Formula	Case	Method	Remark	ΔE_C (PtSe2 − polar layer) [eV]	Lowest conduction-band energy of PtSe2 referred to the vacuum on the polar-layer side of the heterostructure [eV]
PtSe2 monolayer on a polar CuGaP2Se6 monolayer	PtSe2 on the polar layer's Cu-bearing face, √3×√3 on 1×1 cells twisted by 30°, polar layer strained to fit with its dipole pointing at the interface	rev-vdW-DF2 with spin-orbit coupling	not checked against measurements	0.087	-4.880